{"formula": "monoclinic BrI2Rh", "sg": "C2/m", "xc": "r2SCAN+D4", "cell volume per atom [Å³/atom]": 31.1}
{"formula": "monoclinic BeGeO3", "sg": "Cc", "xc": "r²SCAN", "cell volume per atom [Å³/atom]": 11.4}